Formula	Symmetry	Case	Functional	Remark	Result
unsupported (001) nanosheet comprising 2 cationic layers of orthorhombic Pca21-ZrO2	-	P ∥ c, OH⁻(ads) on the P+ face and H⁺(ads) on the P− face, 1 of each per 27 Å² cell	r²SCAN+rVV10	not checked against measurements; it may have no barrier to the lower form; sensitive to the arrangement of H; only metastable	E_vac(P+ face) − E_vac(P− face) 0.29 eV
carbon interstitial in the subsurface region of Rh(111)	-	most stable subsurface site within 2.15 Å of the surface, 1.8 C per nm²	rev-vdW-DF2	-	C local vibrational mode (LVM) frequency, lowest of three, host frozen 505 cm⁻¹; second lowest of the three C normal-mode frequencies in a rigid host 510 cm⁻¹; C local vibrational mode (LVM) frequency, highest of three, host frozen 534 cm⁻¹
MgO	Fm-3m	C on O's site, charge +1, spin 3/2, about Oh symmetry, nucleus: Mg with 5 O at 1.98 to 2.10 Å and 1 C at 2.25 Å, 2.25 Å from the atom with the most spin, mean of 6 alike	HSE06	the isotropic part lacks core polarization	smallest-magnitude principal value of the ²⁵Mg hyperfine tensor -0.21 MHz; principal value of A(²⁵Mg) with the second-largest magnitude -0.22 MHz; ²⁵Mg principal hyperfine coupling constant of largest magnitude -2.57 MHz
the aqueous oxidation of the Ge-Si bond of Ge(SiH3)(OH)2-SiH3 (a cluster model of SiGe) by HO2⁻	-	3 further explicit waters, etchant at 1 mol/L, multistep oxidation	ωB97M-V/SMD//B3LYP-D4	this method missed its lab check; the change with temperature is unreliable; another path, with a much lower barrier, may be taken instead; ωB97M-V's barriers for Ge and SiGe are far above those from measured etch rates	Gibbs energy of activation at 80 °C taken as the largest increase from the reactants or any preceding minimum 40.0 kJ/mol; log₁₀(k_TST/s⁻¹) per bond (80 °C, [etchant] = 1 M) 7.0
zinc- and hafnium-codoped wurtzite AlN, with 16.7% and 16.7% of cation sites occupied, respectively	-	(0001) film, -3% biaxial strain, one Al32Zn8Hf8N48 SQS	PBEsol	the same calculation in r2SCAN+rVV10 missed its lab check	in-plane optical dielectric constant (perpendicular to c) 5.56; high-frequency dielectric constant parallel to the c axis 5.84
an adlayer of SiH on Si-terminated tetragonal MoSi2(112)	-	1.24 nm² cell	rev-vdW-DF2	not checked against measurements; the surface itself rearranges; at best metastable in rev-vdW-DF2	average formation energy per adsorbate at a coverage of 12.1 nm⁻², relative to gas-phase SiH4 and H2 -0.15 eV; average formation energy per adsorbate at a coverage of 12.9 nm⁻², relative to gas-phase SiH4 and H2 -0.12 eV
amorphous Al2O3 on amorphous InGaZn4O7	-	Zn atom (bonded to 1 H at 1.70 Å and 3 O at 1.94 to 2.12 Å; bonded to the added H; 0.4 Å into the amorphous InGaZn4O7 from the interface) at an O vacancy with added 2 H (charge +2; 1.2 Å into the amorphous Al2O3 from the interface) in a stack	HSE06	one small model of the interface; includes a wider rearrangement of the stack	ground-state intrinsic atomic orbital charge q_IAO of Zn 1.49 e
beta-silicon nitride	-	As_N, charge -3, spin 1/2, on the N site with 3 Si at a mean 1.74 Å, about C1 symmetry, nucleus: As with 2 Si at 2.28 to 2.33 Å, part of the defect and with the most spin	HSE06	this charge is never the stable one; the isotropic part lacks core polarization; in a test radical the isotropic part was over 25% off the all-electron value	smallest-magnitude principal value of the ⁷⁵As hyperfine tensor -144 MHz; principal HFCC A(⁷⁵As), intermediate in magnitude -147 MHz; ⁷⁵As A-tensor principal value A_3 (ordered by increasing magnitude) 159 MHz
an O vacancy near the interface of monoclinic HfO2(001) on amorphous SiO2	-	0.6 Å into the amorphous SiO2 from interface 1, at a site bonded to 1 Hf + 1 Si	r2SCAN	one site in one model; the same calculation in HSE06 missed its lab check	ε(+2/0) − E_VBM (monoclinic HfO2) 3.35 eV
single N-for-O substitution in an amorphous oxide with cation composition In:Ga:Zn = 2:1:3	-	parent site O, CN = 3: Ga 1.89 Å, In 2.09 Å, In 2.19 Å, Fermi level: CBM, references: ½N2, ½O2	HSE06 (relaxed in HSE06)	a learned potential made the glass; not checked against measurements, and a related check on crystals missed; one site in one model; may include the glass's own relaxation	energy required to form the defect in charge state +1 4.78 eV; energy required to form the defect in charge state 0 4.45 eV; energy required to form the defect in charge state -1 4.10 eV
P21/c-phase ZrO2 doped with tin (3.12% of cations) and containing uncompensated oxygen vacancies (1.56% of oxygen sites)	-	σ = 0, single SQS configuration, Zr31SnO63	HSE06 on r²SCAN+rVV10 geometries	not checked against measurements	highest occupied electronic level measured from that of the polar Pca2_1 structure, with energies lined up at the anions 0.08 eV; ΔE_CBM vs polar Pca21 phase (anion alignment) -0.09 eV
zinc-blende GaAs	F-43m	B on Ga's site, charge 0, Td symmetry, local vibrational mode: the only one, 3-fold degenerate	r2SCAN	-	mode kinetic energy fraction on the defect B 0.94
TaN	P-6m2	WC-type structure, under a constant hydrostatic tension of 2 GPa, in tension along [2-1-10], other stresses relaxed, stress and strain counted from the hydrostatic state	r2SCAN	-	ε_trans along [0001] at ε_axial = +30% -3.0 %
[CoF3(OH)(H2O)2]- (solvent: water)	-	octahedrally coordinated, singlet spin state	ωB97M-V/SMD//B3LYP-D4 with no outer waters	a species may have a lower form	IAO charge on Co 1.56 e; mean partial charge per fluorine ligand in the intrinsic atomic orbital basis -0.74 e; average intrinsic atomic orbital (IAO) charge per coordinated water molecule 0.14 e; q_IAO(OH ligand) -0.61 e; max q_IAO(H) 0.433 e
clean β-Ga2O3(010) surface	-	top Ga atom (originally bonded to 3 O) carrying 3 OCH3 (the surface has 3 H on its O atoms), 1.37 nm² supercell	r²SCAN+rVV10	the surface is metastable, as it has a lower form	Bader charge q of the gallium atom 2.00 e; total net charge on the ligands (Bader) -2.02 e; outward atomic displacement of Ga 0.57 Å; shortest bond distance from the Ga atom to the surface 1.86 Å; number of bonds still linking the Ga atom to the surface 2
SiO2 on Si(001)	-	Si atom (bonded to 4 Si at 2.35 to 2.36 Å; 8.8 Å into the Si from the interface) in a stack	PBEsol ΔSCF on HSE06 geometries	atoms' shifts narrowly missed their lab check; one small model of the interface; the frozen core made Si's shifts 12% too large in test molecules	core-level shift (CLS) of Si 2p from its mean binding energy at interior sites of the silicon layer 0.00 eV; initial-state Si 2p core-level shift with respect to the average line position in the Si interior 0.00 eV; electronic relaxation contribution to the Si 2p BE shift from the average over interior atoms of the silicon layer 0.00 eV
aqueous conversion of [AsO2(C2H3O2)(OH)]⁻ (distorted tetrahedral, singlet, ligand bound by 1 carboxyl O) to [As(C2H3O2)(OH)5]⁻ (octahedral, singlet, ligand bound by 1 carboxyl O)	-	balanced by liquid water; ligand, in any protonation state: acetate	ωB97M-V/SMD//B3LYP-D4 with no outer waters	not checked against measurements	ΔG⦵ at 25 °C 20.2 kJ/mol
single N-for-O substitution in an amorphous oxide with cation composition In:Ga:Zn = 4:1:1	-	charge +1, as N bonded to an O, with O bonded to In at 2.21 Å, In at 2.23 Å, In at 2.59 Å, and N bonded to In at 2.11 Å, In at 2.16 Å	r2SCAN	a learned potential made the glass	R_O-N 1.549 Å; harmonic frequency of the defect's highest localized mode with the host clamped 728 cm⁻¹; AIM charge q(O) of that atom -0.94 e; AIM charge q(N) of that atom -0.85 e
amorphous In-Ga-Zn oxide (In:Ga:Zn = 5:1:3)	-	O atom (bonded to 4 In; 2.78 Å from the defect) at interstitial H (charge -1; as a hydroxyl; nearest metals Ga at 2.4 Å, In at 2.4 Å, In at 2.7 Å, Ga at 2.9 Å and In at 2.9 Å)	HSE06 on r²SCAN geometries	such values missed their lab check; a learned potential made the glass; the structure isn't a minimum in HSE06; metals trap two of the electrons, and in HSE06 such forms are almost never as stable as charge +1; includes a lasting rearrangement of the glass	C_Q (e²qQ/h) of ¹⁷O -1.63 MHz
amorphous InGaZnO4	-	O atom (neighbours Ga at 1.83 Å (which has 4 O), Ga at 1.87 Å (4 O), In at 2.17 Å (6 O)), defect-free, quenched sample 7, 1 eV broadening, energy scale calibrated to ZnO's measured peak	LAK with a full core hole on r²SCAN geometries	not checked against measurements; a learned potential made the glass	O K-edge XAS peak cross-section (1st of 3 peaks) 0.93 Mb; oxygen K-edge photoabsorption cross section at peak 2 of 3 0.49 Mb; oxygen K-edge X-ray absorption cross section at peak 3 of 3 0.39 Mb
zinc-blende Si0.5Ge0.5	-	W_Si, ordered alloy, total magnetic moment 2 μB for q = 0 and 1 μB for q = -1	HISS	the same atoms are lower as another defect; the spin is unsure	mass-weighted displacement ΔQ between charge states 0 and -1 0.80 amu^½ Å; peak atomic displacement for the 0/-1 charge-state pair 0.03 Å
a-GaZnO (Ga:Zn = 1:5)	-	O vacancy (charge +1; the missing O was bonded to 5 Zn; nearest metals Zn at 2.2 Å, Zn at 2.2 Å, Zn at 2.3 Å, Zn at 2.4 Å and Zn at 2.7 Å)	HSE06	not checked against measurements; a learned potential made the glass; it may ionize in a larger cell	ΔE vs. the mean of the q+1 and q−1 charge states (state q never stable if ΔE > 0) 0.41 eV
hydrogenated silicon-rich silicon nitride (SRN, a-SiN:H, H atomic fraction 13%) represented by Si52N56H16	-	reaction Si-Si + HF → Si-F + H-Si of one molecule with one Si-Si bond, at one 2.41 Å bond picked as typical, with the attacked Si bonded to 1 H, 2 N and 1 Si, and the leaving Si to 3 N and 1 Si at angles of 107°, 110° and 111° to the bond, at the transition state	r²SCAN+rVV10	the glass is a bond-switching model; other bonds change too	imaginary frequency ω_i of the unstable mode in an otherwise rigid glass 989 cm⁻¹; distance between the attacked and leaving Si atoms 2.80 Å; distance between the attacked Si and the F of the molecule 2.09 Å; distance of the transferred hydrogen atom from the molecule's fluorine atom 1.22 Å; distance of the transferred hydrogen atom from the leaving silicon atom 1.78 Å
gaseous SnMeF⁻	-	doublet, anion of: fluoro(methyl)tin	ωB97X-D3(BJ)	-	Sn–C interatomic distance 2.227 Å; Sn–F interatomic distance 2.043 Å; ∠C–Sn–F 92 degrees
amorphous SiO2 with a methylated surface, used as a model of SiOCH, having 2.8 Si-CH3 and 1.4 OH per square nanometer	-	full inhibitor layer of HCOOH (bound by HCOOH + OH* → CHO2* + H2O), 1.45 nm² periodic slab, molecular surface concentration 1.4 nm⁻²	rev-vdW-DF2//r²SCAN+rVV10	r2SCAN+rVV10 missed its lab check on layers' densities and losses; another form might fill its gaps; one patch of a glass that a learned potential made; the full layer is unfavourable at 200 °C and 100 Pa; the slab may have a lower form	mean per-molecule reaction energy (ΔE) 0.33 eV; reaction energy for re-adsorption of the most weakly bound molecule 0.55 eV
4H-silicon carbide	-	As_Si–O_C pair, lowest-energy configuration for each charge state	DD-r²SCAN	the pair may not be bound; its two charges lie on unlike sites or axes; not checked against measurements	triple donor level (3+/2+) above E_v 0.11 eV; pressure coefficient of the (+3/+2) charge transition level with respect to the valence band edge 9 meV/GPa; pressure coefficient of E_C − ε(+3/+2) -6 meV/GPa
bare Co(0001)	-	tricarbonyl(trimethylenemethane)ruthenium adsorbed on a full inhibitor layer of 3-hexyne (bound by hexyne → C6H9* + ½ H2; 3.4 per nm²), 1.47 nm² cell	transition-state theory on r²SCAN+rVV10	not checked against measurements; with estimated vibrations	log10 of the molecular desorption rate constant in s⁻¹ at 150 °C 12.8
disilicon dinitride oxide	Cmc2_1	Fe_Si, charge -1, spin 5/2, about C1 symmetry, nucleus: Si with 1 O at 1.63 Å and 3 N at 1.67 to 1.74 Å, 2.98 Å from the atom with the most spin, mean of 2 alike	PBEsol on HSE06 geometries	-	Voronoi spin population of the atom 0.020 electrons
shorted BaTiO3-based FeCAP (P4mm phase, (001) orientation) with Cr(001) electrodes	-	16 cation planes thick, ending in TiO2 below and BaO above, bcc Cr strained to fit the film, single domain, polarized away from the top interface, reached by spontaneous reversal from the opposite polarity	r²SCAN+rVV10	the same calculation in HSE06 missed its lab check; carriers spilled into the film in r2SCAN+rVV10, so barriers and fields reflect a pinned band edge, not the interface	Φ_n (P pointing away from the interface) -0.49 eV; electron barrier Φ_e at the interface with positive bound polarization charge 0.03 eV; Schottky barrier for holes Φ_Bp (P away from the contact) 2.72 eV; Schottky barrier for holes Φ_Bp (P toward the contact) 2.20 eV
the reaction cyclo[C(C(CH2)2)CH(O)CHC(CH2)CHCH]* → cyclo[C(C(CH2)2)CH(O)CHC(CH)CHCH]* + H* on Ru(0001)	-	-	harmonic transition-state theory on r²SCAN+rVV10//rev-vdW-DF2	the same calculation in rev-vdW-DF2 missed its lab check on barriers	log10(k_1/s⁻¹), forward step, T = 200 °C 4.1; log10(k_1/s⁻¹), forward step, T = 300 °C 5.7; log10(k_1/s⁻¹), forward step, T = 400 °C 6.8; log10 of the reverse rate coefficient in s⁻¹ per surface site at 300 °C, for unit coverages of the reacting species 7.4
wurtzite-structure Al0.75Sc0.25N with 2.08% of its cation sites occupied by Gd	-	zero external stress, single Al35Sc12GdN48 SQS cell, lowest-lying free (unconstrained) switching path found, 48-f.u. cell	r²SCAN+rVV10	4f levels left out	volume per cation site at the transition state 22.99 Å3; saddle-point c/a ratio 1.544; calculated E_g (at the transition state) 3.34 eV
Al	Fm-3m	Al vacancy at the intrinsic stacking fault on (111)	PBEsol on rescaled r²SCAN geometries (VASP)	not checked against measurements	segregation energy at the site closest to the fault plane (negative = bound) -0.017 eV